CsFeBP2O8(OH) in P21/c was studied in r2SCAN+U, where its net spin moment equals 0.00 μ_B/atom. Within r2SCAN+rVV10, C7H14ClN10O6Pr in P-1, no. 2 is found to have a cell volume per atom of 9.5 Å³/atom. Ta2V3Ga in R-3m, no. 166 was studied in r2SCAN meta-GGA, where its ΔE_f equals -0.19 eV/atom. Within r2SCAN meta-GGA, the 151Eu Mössbauer spectrum of Eu2MnH6 in Fm-3m is found to have a Eu Mössbauer isomer shift with respect to EuF3 of -9.1 mm/s, an electric quadrupole interaction parameter eQV_zz for europium of 5.18 mm/s, a V_zz at the Eu nucleus of 4.12 ×10²¹ V/m² and an EFG asymmetry parameter η at the Eu site of 0.00.